First-principles data

r2SCAN run on NiSbP (P2₁/c, monoclinic) finished: electron occupation of the 3p subshell per phosphorus atom = 3.6, occupied P 3p band centre relative to E_F = -3.95 eV
r2SCAN+rVV10 run on RbNaPdSb2 (Cmcm) finished: electron occupation of the 5p subshell per antimony atom = 3.8, occupied Sb 5p band centre relative to E_F = -2.46 eV
r2SCAN+rVV10 run on Tl3AcU2Te6 (C2/m) finished: electron occupation of the 6d subshell per uranium atom = 2.0, electron occupation of the 5f subshell per uranium atom = 3.2, barycentre of the filled part of the U 5f band referenced to the valence band edge E_v = -0.35 eV, electron occupation of the 5s subshell per tellurium atom = 1.7, barycentre of the filled part of the Te 5s band referenced to the valence band edge E_v = -11.16 eV, electron occupation of the 5p subshell per tellurium atom = 4.4
r2SCAN+rVV10 run on Cs3KCu2P2 (Pm) finished: electron occupation of the 5p subshell per cesium atom = 5.9, barycentre of the filled part of the Cs 5p band referenced to the valence band edge E_v = -10.04 eV, electron occupation of the 3p subshell per potassium atom = 6.0, barycentre of the filled part of the K 3p band referenced to the valence band edge E_v = -15.47 eV, electron occupation of the 3d subshell per copper atom = 9.8, barycentre of the filled part of the Cu 3d band referenced to the valence band edge E_v = -2.28 eV
r2SCAN run on ScCoGa₂ (Cmcm, orthorhombic) finished: electron occupation of the 3d subshell per scandium atom = 1.8, occupied Sc 3d band centre relative to E_F = -1.98 eV, electron occupation of the 3d subshell per cobalt atom = 8.0, occupied Co 3d band centre relative to E_F = -1.39 eV, electron occupation of the 4s subshell per gallium atom = 1.1, occupied Ga 4s band centre relative to E_F = -6.76 eV
r2SCAN+rVV10 run on RbSrZnBr₅ (C2/c, monoclinic) finished: electron occupation of the 4p subshell per rubidium atom = 6.0, barycentre of the filled part of the Rb 4p band referenced to the valence band edge E_v = -8.91 eV, electron occupation of the 3d subshell per zinc atom = 10, barycentre of the filled part of the Zn 3d band referenced to the valence band edge E_v = -5.20 eV, electron occupation of the 4p subshell per bromine atom = 5.7, barycentre of the filled part of the Br 4p band referenced to the valence band edge E_v = -0.98 eV
r2SCAN run on Rh2IrS6 (C2/m) finished: electron occupation of the 4d subshell per rhodium atom = 7.8, occupied Rh 4d band centre relative to E_F = -3.42 eV, electron occupation of the 5d subshell per iridium atom = 7.5, occupied Ir 5d band centre relative to E_F = -4.28 eV, electron occupation of the 3p subshell per sulfur atom = 4.3, occupied S 3p band centre relative to E_F = -4.75 eV
r2SCAN run on NpRu₂RhB₂ (Cmmm, orthorhombic) finished: electron occupation of the 4d subshell per rhodium atom = 8.1, occupied Rh 4d band centre relative to E_F = -3.19 eV, electron occupation of the 2p subshell per boron atom = 2.3, occupied B 2p band centre relative to E_F = -4.08 eV
r2SCAN run on Sr₃Sc₂Si₃O₁₂ (Ia-3d, cubic) finished: electron occupation of the 3d subshell per scandium atom = 1.2, barycentre of the filled part of the Sc 3d band referenced to the valence band edge E_v = -2.54 eV, electron occupation of the 3p subshell per silicon atom = 0.9, barycentre of the filled part of the Si 3p band referenced to the valence band edge E_v = -3.64 eV, electron occupation of the 2p subshell per oxygen atom = 5.2, barycentre of the filled part of the O 2p band referenced to the valence band edge E_v = -1.95 eV
r2SCAN+rVV10 run on C18H15Cl3O2 (P-1) finished: electron occupation of the 3p subshell per chlorine atom = 5.3, barycentre of the filled part of the Cl 3p band referenced to the valence band edge E_v = -1.92 eV
r2SCAN run on LaMg₃In₄ (P4/mmm, tetragonal) finished: electron occupation of the 5d subshell per lanthanum atom = 2.7, occupied La 5d band centre relative to E_F = -2.09 eV, electron occupation of the 4f subshell per lanthanum atom = 0.1, occupied La 4f band centre relative to E_F = -1.11 eV, electron occupation of the 5s subshell per indium atom = 1.4, occupied In 5s band centre relative to E_F = -5.43 eV
r2SCAN+U run on Ba₃Fe₂RuO₉ (P6₃mc, hexagonal) finished: electron occupation of the 2p subshell per oxygen atom = 5.1, occupied O 2p band centre relative to E_F = -2.64 eV
r2SCAN run on Pt₂Si₃ (Pnma, orthorhombic) finished: electron occupation of the 5d subshell per platinum atom = 8.9, occupied Pt 5d band centre relative to E_F = -4.62 eV, electron occupation of the 3p subshell per silicon atom = 2.7, occupied Si 3p band centre relative to E_F = -4.15 eV
r2SCAN run on Ta₃Cr₃C (Fd-3m, cubic) finished: electron occupation of the 5d subshell per tantalum atom = 3.9, occupied Ta 5d band centre relative to E_F = -2.78 eV, electron occupation of the 3d subshell per chromium atom = 5.1, occupied Cr 3d band centre relative to E_F = -2.03 eV, electron occupation of the 2p subshell per carbon atom = 3.3, occupied C 2p band centre relative to E_F = -4.64 eV
r2SCAN run on Sc₅ZrIn₃ (P6₃/mcm, hexagonal) finished: electron occupation of the 5p subshell per indium atom = 2.8, occupied In 5p band centre relative to E_F = -1.93 eV
r2SCAN run on ScAu6Zn8 (R-3) finished: electron occupation of the 3d subshell per scandium atom = 2.0, occupied Sc 3d band centre relative to E_F = -2.88 eV, electron occupation of the 5d subshell per gold atom = 9.7, occupied Au 5d band centre relative to E_F = -5.24 eV, electron occupation of the 3d subshell per zinc atom = 10, occupied Zn 3d band centre relative to E_F = -7.50 eV
r2SCAN run on K2(HCO3)F·H2O (P21/m) finished: electron occupation of the 2p subshell per oxygen atom = 4.9, barycentre of the filled part of the O 2p band referenced to the valence band edge E_v = -2.88 eV, electron occupation of the 2p subshell per fluorine atom = 5.8, barycentre of the filled part of the F 2p band referenced to the valence band edge E_v = -2.08 eV
r2SCAN+U+rVV10 run on Na₅CrBr₈ (Cmmm, orthorhombic) finished: electron occupation of the 3d subshell per chromium atom = 4.5, barycentre of the filled part of the Cr 3d band referenced to the valence band edge E_v = -1.88 eV, electron occupation of the 4p subshell per bromine atom = 5.6, barycentre of the filled part of the Br 4p band referenced to the valence band edge E_v = -1.16 eV
r2SCAN run on Ca₃Ni₄Sn₄ (I-43m, cubic) finished: electron occupation of the 3d subshell per nickel atom = 8.9, occupied Ni 3d band centre relative to E_F = -2.10 eV, electron occupation of the 5s subshell per tin atom = 1.6, occupied Sn 5s band centre relative to E_F = -7.89 eV, electron occupation of the 5p subshell per tin atom = 3.4, occupied Sn 5p band centre relative to E_F = -2.85 eV
r2SCAN run on Ca₂LaPaN₄ (P2/m, monoclinic) finished: electron occupation of the 5f subshell per protactinium atom = 1.6, barycentre of the filled part of the Pa 5f band referenced to the valence band edge E_v = -1.08 eV, electron occupation of the 2p subshell per nitrogen atom = 4.2, barycentre of the filled part of the N 2p band referenced to the valence band edge E_v = -1.35 eV
r2SCAN run on Ca₂LaInO (P4/mmm, tetragonal) finished: electron occupation of the 5d subshell per lanthanum atom = 2.1, occupied La 5d band centre relative to E_F = -2.28 eV, electron occupation of the 4f subshell per lanthanum atom = 0.1, occupied La 4f band centre relative to E_F = -2.78 eV, electron occupation of the 5s subshell per indium atom = 1.4, occupied In 5s band centre relative to E_F = -5.41 eV
r2SCAN+U run on BaLa2Cr2O7 (I4/mmm) finished: electron occupation of the 5p subshell per barium atom = 5.9, barycentre of the filled part of the Ba 5p band referenced to the valence band edge E_v = -11.17 eV, electron occupation of the 5d subshell per lanthanum atom = 1.2, barycentre of the filled part of the La 5d band referenced to the valence band edge E_v = -3.48 eV, electron occupation of the 4f subshell per lanthanum atom = 0.2, barycentre of the filled part of the La 4f band referenced to the valence band edge E_v = -2.65 eV
r2SCAN run on WMnCoIr (Pmmm, orthorhombic) finished: electron occupation of the 5d subshell per tungsten atom = 5.0, occupied W 5d band centre relative to E_F = -3.39 eV, electron occupation of the 3d subshell per manganese atom = 5.7, occupied Mn 3d band centre relative to E_F = -2.69 eV, electron occupation of the 3d subshell per cobalt atom = 7.8, occupied Co 3d band centre relative to E_F = -2.50 eV
r2SCAN run on Ba₃SrSn₄O₁₂ (Pmmm, orthorhombic) finished: electron occupation of the 5p subshell per barium atom = 5.9, barycentre of the filled part of the Ba 5p band referenced to the valence band edge E_v = -10.32 eV, electron occupation of the 5s subshell per tin atom = 0.6, barycentre of the filled part of the Sn 5s band referenced to the valence band edge E_v = -6.74 eV, electron occupation of the 5p subshell per tin atom = 0.9, barycentre of the filled part of the Sn 5p band referenced to the valence band edge E_v = -3.92 eV
r2SCAN run on AuZnIn (F-43m, cubic) finished: electron occupation of the 5p subshell per indium atom = 2.5, occupied In 5p band centre relative to E_F = -3.22 eV
r2SCAN run on MgTaOsAl (F-43m, cubic) finished: electron occupation of the 5d subshell per tantalum atom = 4.3, barycentre of the filled part of the Ta 5d band referenced to the valence band edge E_v = -2.37 eV, electron occupation of the 5d subshell per osmium atom = 7.2, barycentre of the filled part of the Os 5d band referenced to the valence band edge E_v = -2.64 eV, electron occupation of the 3p subshell per aluminum atom = 2.8, barycentre of the filled part of the Al 3p band referenced to the valence band edge E_v = -3.24 eV
r2SCAN run on Mg₃Ag₂In (P4/mmm, tetragonal) finished: electron occupation of the 4d subshell per silver atom = 9.9, occupied Ag 4d band centre relative to E_F = -5.51 eV, electron occupation of the 5s subshell per indium atom = 1.5, occupied In 5s band centre relative to E_F = -5.45 eV, electron occupation of the 5p subshell per indium atom = 2.9, occupied In 5p band centre relative to E_F = -2.97 eV
r2SCAN run on rhombohedral Ca3SiO5 (R3m) finished: electron occupation of the 3p subshell per silicon atom = 0.9, barycentre of the filled part of the Si 3p band referenced to the valence band edge E_v = -4.12 eV, electron occupation of the 2p subshell per oxygen atom = 5.3, barycentre of the filled part of the O 2p band referenced to the valence band edge E_v = -2.24 eV
r2SCAN run on Pr3AsS5Cl2 (Cc) finished: electron occupation of the 5d subshell per praseodymium atom = 1.7, electron occupation of the 4s subshell per arsenic atom = 1.7, barycentre of the filled part of the As 4s band referenced to the valence band edge E_v = -10.23 eV, electron occupation of the 4p subshell per arsenic atom = 2.7, electron occupation of the 3p subshell per sulfur atom = 4.6, barycentre of the filled part of the S 3p band referenced to the valence band edge E_v = -1.80 eV
r2SCAN+U run on Rb₂ZnMnF₆ (Fm-3m, cubic) finished: electron occupation of the 2p subshell per fluorine atom = 5.8, barycentre of the filled part of the F 2p band referenced to the valence band edge E_v = -4.06 eV
r2SCAN run on BaGa₂Ge₂ (P-3m1, trigonal) finished: electron occupation of the 4s subshell per germanium atom = 1.4, occupied Ge 4s band centre relative to E_F = -8.34 eV, electron occupation of the 4p subshell per germanium atom = 3.3, occupied Ge 4p band centre relative to E_F = -2.65 eV
r2SCAN+rVV10 run on HgGa₂Te₂S₂ (C2, monoclinic) finished: electron occupation of the 5d subshell per mercury atom = 10, barycentre of the filled part of the Hg 5d band referenced to the valence band edge E_v = -6.72 eV, electron occupation of the 4s subshell per gallium atom = 1.1, barycentre of the filled part of the Ga 4s band referenced to the valence band edge E_v = -7.42 eV, electron occupation of the 4p subshell per gallium atom = 1.8, electron occupation of the 5s subshell per tellurium atom = 1.7